Simulation summary

According to r2SCAN+rVV10, YMg(100) grown on calcium(100) has a W_sep of 1.59 J/m2, a minimum distance across the interface d_min of 3.39 angstrom and a work function difference (YMg minus Ca) of 0.761 eV.